{"compound": "decomposition of surface-bound C2H5 to surface-bound C2H4 and hydrogen adatom on Ru(0001)", "method": "harmonic transition-state theory on r²SCAN+rVV10//rev-vdW-DF2", "remark": "the same calculation in rev-vdW-DF2 missed its lab check on barriers", "log10 of the rate constant of the forward reaction in s⁻¹ at 200 °C": 12.0, "log10 of the rate constant of the forward reaction in s⁻¹ at 300 °C": 12.1, "log10 of the rate constant of the forward reaction in s⁻¹ at 400 °C": 12.2, "log10(k_rev/s⁻¹) at 300 °C, per site at unit coverages": 6.8}
{"compound": "dissociation of adsorbed MoCl4 into adsorbed MoCl3 and Cl on C2H5-precovered Mo(110) (3.6 C2H5 per nm²)", "system": "1.12 nm² surface supercell", "method": "harmonic transition-state theory on optB88-vdW//rev-vdW-DF2", "remark": "the same calculation in rev-vdW-DF2 missed its lab check on clean surfaces' barriers; it may split as it lands; may be too fast, as any rise to the separated fragments isn't counted; further bonds break past the saddle", "log10 of the rate constant of the forward reaction in s⁻¹ at 200 °C": 11.6, "log10 of the rate constant of the forward reaction in s⁻¹ at 300 °C": 11.7, "log10 of the rate constant of the forward reaction in s⁻¹ at 400 °C": 11.8}